{"compound": "SiO2 (amorphous, 4.1 surface OH per nm²)", "system": "C atom (in CH3; bonded to 3 H, and to O of the surface) of reacted CH2 (turned into CH3 (with H from the slab, on O)), coverage 0.69 × 10¹⁴ cm⁻²", "method": "HSE06 ΔSCF on r2SCAN+rVV10 geometries", "remark": "not checked against measurements; one small patch, and a learned potential made the glass; the surface is metastable, as it has a lower form; other products may be lower", "C 1s BE shift from C with 4 bonded H neighbors in CH4 vapor [eV]": 1.65}